Computed values

DFT-r2SCAN run on Sc2PtSn (P21/m) finished: mean density of states in a window of roughly ±0.2 eV centred on E_F = 0.209 states/eV per atom
DFT (LDA) run on Ti2MoAl3, (100) film, about 8 Å thick (on the ordered crystal's own axes), with Ga for the outermost Al finished: mean density of states in a window of roughly ±0.2 eV centred on E_F = 0.567 states/eV per atom
DFT (LDA) run on LaYAgZn(110) slab (F-43m, No. 216), film thickness 7.7 Å finished: mean density of states in a window of roughly ±0.2 eV centred on E_F = 1.183 states/eV per atom
GAM run on SrAu2Al2, (100) film, ≈9-Å-thick layer, indices in the ordered crystal's lattice basis finished: mean density of states in a window of roughly ±0.2 eV centred on E_F = 0.624 states/eV per atom